First-principles data

Task: estimate the DFT-PBE result for MnBr2 in C2/m, #12 (P = 1.5 GPa).
Answer: maximum local spin moment 4.270 Bohr magnetons
In experiments on MnBr2 (CdI2 type, P-3m1) at ambient pressure, the ordered moment is 5 μB (for Mn).

Task: estimate the DFT-PBEsol result for BaSrRu2O6 in Imm2, #44.
Answer: V/N 12.3 Å³ per atom

Task: estimate the DFT-PBEsol result for MnCu7Sb4 in Amm2.
Answer: N(E) within ~0.4 eV of E_F 0.404 states/eV per atom, spin polarization near the Fermi level -15.97 % and maximum local spin moment 3.042 Bohr magnetons

Q: What does PBE+D3(BJ) give for WMoS2Se2 in P-6m2, #187 (biaxially strained by -4.5% in the (0001) plane)?
A: The E(ε) − E(0) is 67.41 meV atom⁻¹ and the avg. in-plane stress (+ = tension) is -13.92 GPa.

Task: estimate the DFT (LDA) result for ordered Cd0.5Hg2.5Sb2 in P-42m, #111 (remark: doubtful: it includes the strain energy of another functional's geometry).
Answer: ΔH_f 0.22 eV per atom

Q: What does r2SCAN+rVV10 give for AgSbPCl in Amm2 (at 4.5 GPa)?
A: The N(E) within ~0.2 eV of E_F is 0.180 states/eV per atom.

Q: What does revPBE+SOC give for a sheet of WSTe (remark: doubtful)?
A: The IP is 5.56 eV.

Q: What does PET-MAD-S 1.6 (machine-learned potential) give for Hf5CN4 in R-3m (+1.5% uniaxial strain along [1-100], other dimensions held)?
A: The E(ε) − E(0) is 3.120 meV atom⁻¹ and the uniaxial normal stress (compression negative) is 5.672 GPa.

Q: What does DFT (r2SCAN) give for zinc-blende AgCl?
A: The ΔH_f is -0.57 eV per atom.
Experiment gives AgCl (Fm-3m) a formation enthalpy of -127.1 kJ/mol (298 K).

Q: What does revPBE give for HfZrRu3N5 in Imm2, #44 (remark: doubtful: it includes the strain energy of another functional's geometry)?
A: The ΔH_f is -0.24 eV per atom.

Q: What does DFT (LDA) give for Si3GeSn2 in Imm2, #44 (biaxially strained by +1% in the (001) plane)?
A: The V/N is 24.1 Å³ per atom.

Q: What does HSE06@PBE give for YH2F in P4/mmm, #123?
A: The computed minimum direct band gap is 3.825 eV.